{"compound": "trimethylsilylated α-cristobalite SiO2(101) (2.4 OSiMe3/nm², 2.4 OH/nm²)", "system": "N atom (in C4H12N2Sn, which has no bond to the surface; bonded to 2 C and Sn; one of 2 alike) of reacted Sn(NMe2)4 (split into C4H12N2Sn (with no bond to the surface), C2H6N (on Si) and C3H9N (with CH3 from the slab, with no bond to the surface)), 0.61 nm⁻² coverage", "method": "r2SCAN ΔSCF on r2SCAN+rVV10 geometries", "remark": "its lab check passed, but had no case like this; one of several forms of this termination; other products may be lower", "N 1s XPS binding energy referred to the vacuum level of the surface before adsorption and calibrated to a single measured peak [eV]": 401.88}
{"compound": "NH2/NH-terminated β-Si3N4(0001) with 6.0 NH2 nm⁻² and 6.0 NH nm⁻²", "system": "surface N atom (bonded to H and Si, and to Hf of the adsorbate; donating an H bond to N; level with the adsorbate-free surface's top heavy atom) beside the adsorbed product of the step N-Hf(C5H5)(NMe2)2* + NH3 → N-Hf(C5H5)(NH2)(NMe2)* + HNMe2 (earlier: HfCp(NMe2)3 binds at N-H and loses NMe2 as HNMe2), 0.67 nm⁻² coverage", "method": "HSE06 ΔSCF on r2SCAN+rVV10 geometries", "remark": "its lab check passed, but had no case like this; the product may have lower forms", "N 1s XPS binding energy referred to the vacuum level of the surface before adsorption and calibrated to a single measured peak [eV]": 400.38, "N 1s relative binding energy (substrate line set to zero) [eV]": -0.06}